DFT results

We ran PET-OMAD-S (machine-learned potential) on zinc-blende BeS (F-43m) (-2% uniaxial strain along [001]) and found that its total energy per atom referenced to zero strain is 1.996 meV per atom and its axial stress under uniaxial loading (tensile positive) is -2.218 GPa.

We ran PBEsol on InBi (Immm) (+1% uniaxial strain along [100], other dimensions held) (remark: doubtful) and found that its total energy per atom referenced to zero strain is 1.035 meV per atom.

We ran MS2 on a nanosheet of lead(II) bromide (PbBr2) (both in-plane lattice constants changed by +1.2%) and found that its total energy per atom referenced to zero strain is 0.839 meV per atom and its average in-plane stress (tensile positive) is 0.233 N/m.

When Sc3YIn2Ga3N9 (P31m, no. 157) (ε_[1-100] = -1%, uniaxial) is calculated with PET-MAD-S 1.6 (machine-learned potential), the total energy per atom referenced to zero strain is 0.795 meV per atom and the axial stress under uniaxial loading (tensile positive) is -2.240 GPa.

When ordered Ge0.4Si0.6 (R3m, no. 160) (+3.6% shear, axes [11-20] and [0001]) is calculated with PET-MAD-S 1.6 (machine-learned potential), the total energy per atom referenced to zero strain is 3.606 meV per atom and the τ_shear is 1.546 GPa.

When ordered AlAs0.5Sb0.5 (P-4m2, no. 115) (+3% (001) biaxial strain) is calculated with SevenNet-l3i5 (machine-learned potential), the total energy per atom referenced to zero strain is 10.44 meV per atom and the mean in-plane normal stress in the tension-positive convention is 2.010 GPa.

When Li2SbNbO6 (R-3, no. 148) (+1.5% [0001] uniaxial strain, lateral dimensions fixed) is calculated with PBE, the total energy per atom referenced to zero strain is 1.706 meV per atom and the axial stress under uniaxial loading (tensile positive) is 3.298 GPa.

We ran PET-MAD-S 1.6 (machine-learned potential) on cooperite (platinum monosulfide) (+1.5% (001) biaxial strain) and found that its total energy per atom referenced to zero strain is 3.541 meV per atom and its mean in-plane normal stress in the tension-positive convention is 2.032 GPa.

We ran rigid-ion Morse (force field) on rutile germania (P42/mnm, no. 136) (+1% (001) biaxial strain) and found that its total energy per atom referenced to zero strain is 2.829 meV per atom and its mean in-plane normal stress in the tension-positive convention is 4.702 GPa.

When Fe4Co5Pt (Cmmm) (-0.5% uniaxial strain along [001]) is calculated with PET-OMat-S (machine-learned potential), the total energy per atom referenced to zero strain is 0.105 meV per atom and the axial stress under uniaxial loading (tensile positive) is -0.584 GPa.

When BeMg3Hg3S7 (R3m, no. 160) ((0001) biaxial strain, ε_∥ = +1.5%, ε_⊥ = 0) is calculated with PET-OMAD-S (machine-learned potential), the total energy per atom referenced to zero strain is 3.784 meV per atom and the mean in-plane normal stress in the tension-positive convention is 1.750 GPa.

When HgIn (R-3m, no. 166) (+1.2% (0001) biaxial strain) is calculated with r²SCAN+SOC (remark: doubtful), the total energy per atom referenced to zero strain is 0.659 meV per atom.

We ran PET-OMat-S (machine-learned potential) on nickel(II) carbonate (NiCO3) (R-3c, no. 167) (ε_[11-20] = +2%, uniaxial) and found that its total energy per atom referenced to zero strain is 2.683 meV per atom and its axial stress under uniaxial loading (tensile positive) is 4.429 GPa.

When ZnSnCTe (I212121, no. 24) (+1% (001) biaxial strain) is calculated with PET-OMat-S (machine-learned potential), the total energy per atom referenced to zero strain is 1.623 meV per atom and the mean in-plane normal stress in the tension-positive convention is 1.152 GPa.

We ran PBE on ordered Ga0.5Al0.5N (P3m1, no. 156) ((0001) biaxial strain, ε_∥ = +4.5%, ε_⊥ = 0) (remark: doubtful: it includes the strain energy of another functional's geometry) and found that its total energy per atom referenced to zero strain is 26.98 meV per atom.

We ran MACE-MPA-0 (machine-learned potential) on InGaNSb (P3m1) (+3% biaxial strain in the (0001) plane) and found that its total energy per atom referenced to zero strain is 10.95 meV per atom and its mean in-plane normal stress in the tension-positive convention is 2.567 GPa.

When Pt3NiGe2Si2 (Pm) (-4.5% biaxial strain in the (001) plane) is calculated with SevenNet-l3i5 (machine-learned potential), the total energy per atom referenced to zero strain is 28.97 meV per atom and the mean in-plane normal stress in the tension-positive convention is -6.921 GPa.

When ordered W0.25Mo0.75STe (P3m1, no. 156) (ε_[11-20] = -2.25%, uniaxial) is calculated with rev-vdW-DF2, the total energy per atom referenced to zero strain is 6.161 meV per atom and the axial stress under uniaxial loading (tensile positive) is -4.046 GPa.

When rutile stannic oxide (P42/mnm, no. 136) (-1.2% (110) biaxial strain) is calculated with rigid-ion Morse (force field), the total energy per atom referenced to zero strain is 5.716 meV per atom and the mean in-plane normal stress in the tension-positive convention is -6.546 GPa.

When MnFePdNi5 (Amm2, no. 38) (+1.5% (001) biaxial strain) is calculated with PET-OMat-S (machine-learned potential), the total energy per atom referenced to zero strain is 3.419 meV per atom and the mean in-plane normal stress in the tension-positive convention is 2.978 GPa.

We ran PET-OMat-S (machine-learned potential) on Fe2CoPd (P4/mmm, no. 123) (-1.2% (001) biaxial strain) and found that its total energy per atom referenced to zero strain is 1.300 meV per atom and its mean in-plane normal stress in the tension-positive convention is -1.305 GPa.

When a sheet of InGaSe2 (+0.75% biaxial strain in its plane) is calculated with PBE, the total energy per atom referenced to zero strain is 0.872 meV per atom and the average in-plane stress (tensile positive) is 0.533 N/m.

We ran SevenNet-0 (machine-learned potential) on Zr2Fe3Ge (P63/mmc) (+2% uniaxial strain along [0001]) and found that its total energy per atom referenced to zero strain is 2.891 meV per atom and its axial stress under uniaxial loading (tensile positive) is 3.080 GPa.

When TaNbV2O10 (Pm) (-2.4% biaxial strain in the (100) plane) is calculated with r²SCAN, the total energy per atom referenced to zero strain is 16.58 meV per atom and the mean in-plane normal stress in the tension-positive convention is -8.252 GPa.